Compound, Space group, Case, Method, Result
GaF3, R-3c, "(11-20) surface, ending in half a plane of F over half a plane of F and F", r2SCAN, outward displacement of the outermost F atoms relative to the slab centre -0.23 Å
PdZnF6(0001) surface, R-3, a half-occupied layer of Zn termination above 3 F, r2SCAN, outward displacement of the outermost Zn atoms relative to the slab centre -1.95 Å
ScCo6Al5, Cmmm, "(021) surface, ending in half a plane of Sc over Co", r2SCAN, outward displacement of the outermost Sc atoms relative to the slab centre 0.06 Å
Sc2SbSe(001) surface, Pmmn, Se termination above 2 Sc, r2SCAN, outward displacement of the outermost Se atoms relative to the slab centre -0.11 Å
two-layer pseudowollastonite (calcium metasilicate), C2/c, "(110) slab, a half-occupied layer of CaO2 termination above O, CaSiO, O, O, CaSi and 2 O", r2SCAN, outward displacement of the outermost O atoms relative to the slab centre -0.04 Å; outward displacement of the outermost Ca atoms relative to the slab centre -0.22 Å
Pb2KBr5(001) surface, I4/mcm, a half-occupied layer of K termination above 2 Br, r2SCAN+rVV10, outward displacement of the outermost K atoms relative to the slab centre -0.44 Å
Mg3GeN(111) surface, Pm-3m, a half-occupied layer of N termination above Mg3Ge, r2SCAN, outward displacement of the outermost N atoms relative to the slab centre -1.92 Å
Tl2Te3 (dithallium tritelluride), C2/c, "(001) slab, a half-occupied layer of Te termination above Te and Tl", r2SCAN+rVV10, outward displacement of the outermost Te atoms relative to the slab centre -0.14 Å
SnCa2O2S2(20-1) surface, C2/m, Ca termination above O, r2SCAN, outward displacement of the outermost Ca atoms relative to the slab centre -0.49 Å
C16H12CoN6S2, C2/c, "(100) surface, ending in half a plane of H over H, C, C, H, C, C, half a plane of H and C", r2SCAN+rVV10, outward displacement of the outermost H atoms relative to the slab centre -0.06 Å
Y2CaTe2Se2(001) surface, P2/m, a half-occupied layer of Ca termination above Te, r2SCAN+rVV10, outward displacement of the outermost Ca atoms relative to the slab centre -0.43 Å
Al2C3N6(10-11) surface, R-3c, N termination above CN, r2SCAN, outward displacement of the outermost N atoms relative to the slab centre -0.17 Å